Computed values

formula  functional  result
NbRuSb(110) [F-43m] deposited on boron arsenide (110) [F-43m]  r2SCAN+rVV10  work of separation (WoS) 2.03 J/m2; shortest interatomic distance across the interface 2.22 angstrom; dipole potential step across the interface -0.796 eV
dititanium oxide (0001) [P-3m1] deposited on copper(111) [Fm-3m]  r2SCAN+rVV10  work of separation (WoS) 4.08 J/m2; shortest interatomic distance across the interface 2.43 angstrom; CPD -0.172 eV